{"formula": "BiBaO2I", "sg": "I4mm", "xc": "DFT (LDA)", "calculated energy gap [eV]": 1.95}
{"formula": "ZrScMg", "sg": "P4/nmm", "xc": "DFT-PBEsol", "ΔH_f [eV atom⁻¹]": -0.04}
{"formula": "AlGaB2N4", "sg": "Amm2", "xc": "TASK", "direction-averaged hole mass m_h (harmonic mean) [m₀]": 0.596}
{"formula": "NbInTlCsTe4", "sg": "I222", "xc": "DFT-r2SCAN", "remark": "without LO-TO splitting", "highest phonon wavenumber at q = 0 (without LO–TO splitting) [cm^-1]": 269}
{"formula": "CrO2", "sg": "Fm-3m", "case": "in the WO2 lattice", "xc": "GAM", "largest local magnetic moment (spin contribution) [μB]": 2.949}
{"formula": "Ag2MgSiTe4", "sg": "I-4", "xc": "r2SCAN+rVV10", "calculated energy gap [eV]": 1.33}
{"formula": "Pb2AcNaS4", "sg": "I4/mmm", "xc": "DFT-PBEsol", "bulk elastic modulus [GPa]": 54}
{"formula": "alpha-PbO2-type GeO2", "case": "shear strain of +1.8% between the [001] and [010] directions", "xc": "DFT-PBEsol", "total energy per atom referenced to zero strain [meV/atom]": 1.159, "shear stress [GPa]": 2.234}
{"formula": "Sn3Si7", "sg": "Imm2", "xc": "DFT-PBEsol", "bulk elastic modulus [GPa]": 73}
{"formula": "InYLi2SeS3", "sg": "Pm", "xc": "DFT-HSE06", "calculated energy gap [eV]": 1.84}
{"formula": "ReVS3Se", "sg": "P3m1", "xc": "HSE06+D3(BJ)", "remark": "doubtful: a missing or small moment may come from starting with too little spin, or none", "lowest optical-branch frequency at the BZ center (negative for an imaginary mode) [cm^-1]": 51.62}
{"formula": "In2AgLi3Cl6", "sg": "C2", "xc": "DFT-r2SCAN", "direction-averaged hole mass m_h (harmonic mean) [m₀]": 1.027, "max. Γ phonon freq. (computed cell) [cm^-1]": 359.8}
{"formula": "Au2HgGeTe4", "sg": "I-42m", "case": "+1% uniaxial strain along [100], other dimensions held", "xc": "DFT-PBEsol", "lowest optical-branch frequency at the BZ center (negative for an imaginary mode) [cm^-1]": 20.10}
{"formula": "alpha-V2Zn2O7", "sg": "C2/c", "case": "biaxially strained by +3% in the (001) plane", "xc": "DFT-PBEsol", "remark": "without LO-TO splitting", "highest phonon wavenumber at q = 0 (without LO–TO splitting) [cm^-1]": 949}
{"formula": "Ni2AgSn", "sg": "Cmcm", "xc": "MACE-MPA-0 (machine-learned potential)", "bulk elastic modulus [GPa]": 118}
{"formula": "Cd7HgSe8", "sg": "P3m1", "xc": "DFT-HSE06", "calculated minimum vertical band gap [eV]": 1.098}
{"formula": "Al2GaBSb4", "sg": "Pm", "xc": "DFT (LDA)", "conduction-band effective mass [m₀]": 0.21}
{"formula": "Cu2Al7", "sg": "P-31m", "case": "on the lattice of Ag2Al7", "xc": "DFT-PBEsol", "c-axis resistivity due to electron-phonon scattering at 300 K [micro-ohm cm]": 9.415, "electronic mean free path at T = 300 K [nm]": 9.117}
{"formula": "MoW3", "sg": "Ama2", "xc": "DFT-PBEsol", "ΔH_f [eV atom⁻¹]": 0.09}
{"formula": "Ga5As4Sb", "sg": "R3m", "case": "in the In5As4Sb lattice", "xc": "HSEsol", "calculated energy gap [eV]": 0.00}
{"formula": "TlInCd2F4Cl2", "sg": "I4mm", "xc": "evGW0@PBEsol", "calculated energy gap [eV]": 3.46}
{"formula": "Ag2Cu3Al2", "sg": "C2/m", "case": "-1% uniaxial strain along [001]", "xc": "DFT-r2SCAN", "length of lattice vector a [Å]": 9.268, "unit-cell parameter b [Å]": 2.987, "c [Å]": 7.068, "ρ [g cm⁻³]": 7.830, "mean NN distance [Å]": 2.546, "minimum first-shell distance around Al [Å]": 2.535}
{"formula": "VNbMgO2F8", "sg": "Cm", "case": "ε_[100] = +1.2%, uniaxial", "xc": "rVV10", "remark": "without LO-TO splitting", "highest phonon wavenumber at q = 0 (without LO–TO splitting) [cm^-1]": 1065}
{"formula": "Hf2LiN3", "sg": "P-3m1", "xc": "PET-OMAD-S (machine-learned potential)", "bulk elastic modulus [GPa]": 145}